Computed values

| Compound | Symmetry | Case | Functional | Remark | Result |
|---|---|---|---|---|---|
| Ba2ZnSbN | P21/m | at a temperature of 300 K | r2SCAN+rVV10 | - | lattice thermal conductivity 2.3 W/(m K); isotopically pure lattice thermal conductivity 2.3 W/(m K); lattice thermal conductivity in 100 nm grains 1.7 W/(m K); lattice thermal diffusivity 1.7 mm²/s; isochoric heat capacity 1.37 MJ/(m³ K); heat capacity weighted anharmonic linewidth percent of frequency 2.4 |
| BaAlTaO5 | C2/c | holes in the valence band | HSE06 + spin-orbit coupling | - | Seebeck coefficient at 300 K (doping 1e+18 per cm³) 700 μV/K; Seebeck coefficient at 300 K (doping 1e+19 per cm³) 502 μV/K; Seebeck coefficient at 300 K (doping 1e+20 per cm³) 308 μV/K; Seebeck coefficient at 300 K (doping 1e+21 per cm³) 133 μV/K |
| Aurivillius-phase BBN | - | holes in the valence band | HSE06 + spin-orbit coupling | - | Seebeck coefficient at 300 K (doping 1e+18 per cm³) 627 μV/K; Seebeck coefficient at 300 K (doping 1e+19 per cm³) 430 μV/K; Seebeck coefficient at 300 K (doping 1e+20 per cm³) 242 μV/K; Seebeck coefficient at 300 K (doping 1e+21 per cm³) 84 μV/K |
| ZrNb3O6 | R-3 | - | r2SCAN + spin-orbit coupling | The undoped crystal's own electrons and holes change the coefficient by 10 μV/K or more up to 10¹⁸ per cm³ at 900 K, and the second set's often at heavier doping and lower temperature too. Those values hang on the gap, and on giving electrons and holes the same relaxation time. r2SCAN usually makes a gap too narrow. HSE06 gives these bands a gap of 1.93 eV | undoped Seebeck coefficient (600 K) 299 μV/K; undoped Seebeck coefficient (900 K) 191 μV/K |